ZrHf2Mg2 [I4/mmm] / PET-OMAD-S (machine-learned potential) / bulk modulus B: 68 GPa
SrHfV2O8 [C2/m], +1.5% uniaxial strain along [001], other dimensions held / DFT (r2SCAN) / energy relative to the unstrained structure: 1.143 meV per atom / applied uniaxial stress (σ > 0 for tension): 1.572 GPa
BiRb2CsF6 [R3] / hybrid DFT (HSE06) (remark: without LO-TO splitting) / maximum zone-center phonon frequency (no LO-TO splitting): 429 cm-1
Sr5Se4Te [Immm] / DFT (PBEsol) / static dielectric constant κ: 11.9